Calculated properties

intermetallic NiAu2Zn in P4mm
functional: PET-OMat-S (machine-learned potential)
elastic constant C44: 47.20 GPa
Poisson's ratio (Hill average): 0.418
longitudinal speed of sound in a polycrystal: 3.410 km/s
transverse speed of sound in a polycrystal: 1.282 km/s
elastic Debye temperature: 175.3 K

VZr2C2N in I4/mmm
functional: MACE-MPA-0 (machine-learned potential)
elastic constant C44: 141.4 GPa
Poisson's ratio (Hill average): 0.233
longitudinal speed of sound in a polycrystal: 8.498 km/s
transverse speed of sound in a polycrystal: 5.015 km/s
elastic Debye temperature: 722.9 K

intermetallic MgLaPd2Ga in I-4m2
functional: MACE-MPA-0 (machine-learned potential)
elastic constant C44: 22.94 GPa
Poisson's ratio (Hill average): 0.384
longitudinal speed of sound in a polycrystal: 3.567 km/s
transverse speed of sound in a polycrystal: 1.547 km/s
elastic Debye temperature: 189.1 K

intermetallic Pd8Ga in I4/mmm
functional: GFN1-xTB (tight binding)
elastic constant C44: 33.84 GPa
Poisson's ratio (Hill average): 0.434
longitudinal speed of sound in a polycrystal: 3.872 km/s
transverse speed of sound in a polycrystal: 1.324 km/s
elastic Debye temperature: 180.1 K